formula; space group; method; result
triclinic SrGaS3; #2; DFT (r2SCAN); "electron density-of-states effective mass 1.5 m_e; effective density of states for electrons at T = 300 K 4.5e+19 cm^-3; energy distance from the lowest conduction band to the next 0.07 eV; effective mass (holes) 2.0 m_e; m_dh* 3.0 m_e; N_v at 300 K 1.3e+20 cm^-3"
orthorhombic C8H12FeN2O4S; #26; r²SCAN+rVV10; "electron density-of-states effective mass 16 m_e; effective density of states for electrons at T = 300 K 1.6e+21 cm^-3; E(next same-spin CB) − E(lowest CB) 0.00 eV; m_dh* 26 m_e; N_v at 300 K 3.4e+21 cm^-3; VB1–VB2 splitting in the spin channel of the VBM 0.00 eV"
tetragonal BaPm2PtO5; #127; DFT (r2SCAN); "electron density-of-states effective mass 1.2 m_e; effective density of states for electrons at T = 300 K 3.4e+19 cm^-3; energy distance from the lowest conduction band to the next 0.00 eV; effective mass (holes) 2.4 m_e; m_dh* 3.2 m_e; N_v at 300 K 1.4e+20 cm^-3"
C9H12CuN2O7; P-1; r²SCAN+rVV10; "electron density-of-states effective mass 19 m_e; effective density of states for electrons at T = 300 K 2e+21 cm^-3; E(next same-spin CB) − E(lowest CB) 0.00 eV; absolute energy difference between the majority- and minority-spin conduction band edges 0.57 eV; m_dh* 14 m_e; N_v at 300 K 1.3e+21 cm^-3"
orthorhombic MgInGaS4; #74; DFT (r2SCAN); "electron density-of-states effective mass 0.17 m_e; effective density of states for electrons at T = 300 K 1.8e+18 cm^-3; energy distance from the lowest conduction band to the next 0.32 eV; effective mass (holes) 1.1 m_e; m_dh* 4.2 m_e; N_v at 300 K 2.2e+20 cm^-3"
Sr3AsN; Pnma; r²SCAN+rVV10; "electron density-of-states effective mass 0.55 m_e; effective density of states for electrons at T = 300 K 1e+19 cm^-3; energy distance from the lowest conduction band to the next 0.08 eV; effective mass (holes) 0.92 m_e; m_dh* 1.5 m_e; N_v at 300 K 4.5e+19 cm^-3"
Gd3Y13O24; C2; DFT (r2SCAN); "electron density-of-states effective mass 0.54 m_e; effective density of states for electrons at T = 300 K 9.8e+18 cm^-3; E(next same-spin CB) − E(lowest CB) 0.35 eV; absolute energy difference between the majority- and minority-spin conduction band edges 0.01 eV; effective mass (holes) 6.8 m_e; m_dh* 6.0 m_e"
chlorothiazide (C7H6O4N3S2Cl); #1; r²SCAN+rVV10; "electron density-of-states effective mass 7.9 m_e; effective density of states for electrons at T = 300 K 5.6e+20 cm^-3; energy distance from the lowest conduction band to the next 0.22 eV; effective mass (holes) 9.7 m_e; m_dh* 13 m_e; N_v at 300 K 1.1e+21 cm^-3"
Ba2Fe7O18; P-1; r²SCAN+U; "electron density-of-states effective mass 2.7 m_e; effective density of states for electrons at T = 300 K 1.1e+20 cm^-3; E(next same-spin CB) − E(lowest CB) 0.05 eV; effective mass (holes) 1.4 m_e; m_dh* 2.1 m_e; N_v at 300 K 7.4e+19 cm^-3"
monoclinic Ca3NCl3; #11; DFT (r2SCAN); "electron density-of-states effective mass 1.1 m_e; effective density of states for electrons at T = 300 K 3.1e+19 cm^-3; energy distance from the lowest conduction band to the next 0.00 eV; effective mass (holes) 17 m_e; m_dh* 18 m_e; N_v at 300 K 2e+21 cm^-3"
orthorhombic Ba2ScInTe5; #36; r²SCAN+rVV10; "electron density-of-states effective mass 0.66 m_e; effective density of states for electrons at T = 300 K 1.4e+19 cm^-3; energy distance from the lowest conduction band to the next 0.10 eV; effective mass (holes) 1.0 m_e; m_dh* 1.2 m_e; N_v at 300 K 3.3e+19 cm^-3"
monoclinic SrBOF3; #14; DFT (r2SCAN); "electron density-of-states effective mass 0.57 m_e; effective density of states for electrons at T = 300 K 1.1e+19 cm^-3; energy distance from the lowest conduction band to the next 0.61 eV; effective mass (holes) 8.9 m_e; m_dh* 7.7 m_e; N_v at 300 K 5.4e+20 cm^-3"